Computed values

Formula, Case, Theory, Remark, Result
Mo at the Σ9 (114)[1-10] symmetric tilt grain boundary in fcc Ir, "most stable site, one solute atom per 1.25 nm²", r²SCAN, -, closest Mo-Ir separation at the solute atom 2.67 Å; q_Bader of the Mo solute 1.23 e; V_Vor(Mo solute) 15.0 Å^3
α-bismuth(III) selenide, K at an interstitial site, DD-RSH-CAM, -, "nearest-neighbour K–Se distance, charge state +1 2.97 Å"
Ni-doped Σ11 (332)[1-10] symmetric tilt grain boundary in fcc Cu, solute concentration at the boundary of 1 atom/1.20 nm², r²SCAN, only its sign was checked against measurements, "Rice-Wang change in work of separation per solute atom, solute at its most stable site on either fracture surface (negative if embrittling) 0.01 eV; areal change in separation energy caused by the solute, for the most favorable site on either fracture surface 0.00 J m⁻²"
CoCp(CO)2 adsorbed on Co/Si-terminated CoSi(100) precovered with 1.9 (Cp) per nm², A = 1.56 nm², rev-vdW-DF2, an adsorbed state may be short-lived, sum of net atomic Bader charges over the adsorbate -0.81 e; change in work function due to adsorption -0.13 eV; harmonic ν_max of the adsorbate 3170 1/cm